Simulation summary

- AlCr (Pm-3m): CHGNet 0.3.0 (machine-learned potential) (remark: not the ground state) bulk modulus 119 GPa
- PtRb2C6N6 (P-31m): PBEsol bulk modulus 15 GPa
- Mg4CdS3Te2 (Imm2): PBEsol bulk modulus 48 GPa
- Ti4Ge3O (Cmmm): MACE-MPA-0 (machine-learned potential) (remark: doubtful: it relaxed to a cell whose proportions differ from the given one's by over 8%) bulk modulus 109 GPa
- Al2NiAu (P3m1): PET-OMat-S (machine-learned potential) bulk modulus 120 GPa
- Ni2SrO3 (Cmmm): PET-OMat-S (machine-learned potential) bulk modulus 83 GPa
- Al3PtIr2 (P4/mmm), on the lattice of Co2PtAl3: PBEsol bulk modulus 367 GPa
- PbGe3O8 (C2/m): MACE-MPA-0 (machine-learned potential) bulk modulus 169 GPa
- HgLi2SiSe4 (I-42m): MACE-MPA-0 (machine-learned potential) bulk modulus 31 GPa
- Cu2Fe3 (R-3m): MACE-MPA-0 (machine-learned potential) (remark: not the ground state) bulk modulus 115 GPa
- RuHf2Ge (P2_1/m): SevenNet-0 (machine-learned potential) bulk modulus 123 GPa
- Cu4TeSeS6 (P1): PET-OMat-S (machine-learned potential) bulk modulus 51 GPa
- Ru4Si3Ge (R3): PBEsol bulk modulus 222 GPa
- C6H12Cl2HgN4S3 (P-1): SevenNet-0+D3(BJ) (machine-learned potential) bulk modulus 18 GPa
- RhRuZr6 (I4/mmm): PET-MAD-S 1.6 (machine-learned potential) bulk modulus 99 GPa
- B2 CuPd: PBEsol bulk modulus 184 GPa